the transition state of the gas-phase ligand exchange MoH2Cp2 + SiH2Cl2 → MoHCp2Cl + SiH3Cl, singlet path by ωB97X-D3(BJ) => Mo-H distance (breaking bond) 2.24 Å, Mo-H Mayer bond order (breaking bond) 0.20, Si-Cl distance (breaking bond) 2.48 Å, Si-Cl Mayer bond order (breaking bond) 0.51, Mo-Cl distance (forming bond) 3.07 Å, Mo-Cl Mayer bond order (forming bond) 0.33
the gas-phase abstraction MoHCp(CO)3 + OH → MoCp(CO)3 + H2O by ωB97X-D3(BJ) => Mo-H distance (reacting bond in the first reactant) 1.70 Å, Mo-H Mayer bond order (reacting bond in the first reactant) 0.72, Hirshfeld charge on the Mo in the first reactant 0.30 e
the transition state of the gas-phase protolysis MoH2Cp2 + HI → MoHCp2I + H2, singlet path by ωB97X-D3(BJ) => Mo-H distance (breaking bond) 2.41 Å, Mo-H Mayer bond order (breaking bond) 0.18, H-I distance (breaking bond) 2.63 Å, H-I Mayer bond order (breaking bond) 0.04, Mo-I distance (forming bond) 3.54 Å, Mo-I Mayer bond order (forming bond) 0.33
product complex of the gas-phase abstraction MoH2Cp2 + H → MoHCp2 + H2, doublet state by ωB97X-D3(BJ) => Mo-H distance (bond that the reaction breaks) 3.41 Å, Mo-H Mayer bond order (bond that the reaction breaks) 0.02, H-H distance (bond that the reaction forms) 0.76 Å, H-H Mayer bond order (bond that the reaction forms) 0.97
gaseous MoHF⁺, quartet, cation of: fluorohydridomolybdenum by ωB97X-D3(BJ) => Mo-H distance 1.667 Å, Mo-F distance 1.798 Å, F-Mo-H angle 117 degrees
MoF$_6$ + BH$_3$ → MoHF$_5$ + BH$_2$F (gas-phase ligand exchange) by ωB97X-D3(BJ) => Mo-H distance (new bond in the first product) 1.65 Å, Mo-H Mayer bond order (new bond in the first product) 0.92, Hirshfeld charge on the Mo in the first product 1.06 e, B-F distance (new bond in the second product) 1.32 Å, B-F Mayer bond order (new bond in the second product) 1.21, Hirshfeld charge on the B in the second product 0.26 e
gaseous MoHF3 by PBE0-D3(BJ) => Mo-H distance (centre to ligand) 1.654 Å, Mo-F distance (centre to ligand) 1.842 Å, intrinsic atomic orbital charge on the central Mo 1.56 e, Bader charge on the central Mo 2.15 e
transition state of the gas-phase ligand exchange MoH2Cp2 + AlCl3 → MoHCp2Cl + AlHCl2, singlet reaction channel by ωB97X-D3(BJ) => Mo-H distance (breaking bond) 2.47 Å, Mo-H Mayer bond order (breaking bond) 0.20, Al-Cl distance (breaking bond) 2.18 Å, Al-Cl Mayer bond order (breaking bond) 0.85, Mo-Cl distance (forming bond) 3.04 Å, Mo-Cl Mayer bond order (forming bond) 0.31